Calculated properties

1. monoclinic Mg3Zn3S2Se4 in Cm: PBEsol V/N 23.1 A^3/atom